Pb5SSe2Te2 [I4mm, tetragonal], (100) surface, film 9.3 angstroms in thickness by HISS (remark: doubtful: it includes the strain energy of another functional's geometry) => γ_surf 0.19 J/m²
AuAg4Ga [Amm2, orthorhombic], Sn dopant on a Ga site (Sn_{Ga}), 1 out of 6 by optB88-vdW (remark: doubtful: it includes the strain energy of another functional's geometry) => energy of substitution 0.20 eV